{"formula": "slab model of the orthorhombic Pca21 HfO₂ (100) surface (free-standing, 6 cation layers)", "case": "polar axis: c, supercell: 1×2 (51 Å²), surfaces: bare, defects per supercell: 2 Al_Hf + 1 V_O, dopant position: second cation layer", "xc": "one-shot HSE06 on r2SCAN+rVV10 orbitals and geometries", "remark": "the same calculation in r2SCAN+rVV10 missed its lab check; the doped film is only metastable; the doped film is only metastable with the dopants in the middle", "segregation energy relative to the film center (negative = favorable) [eV per Al]": -0.311}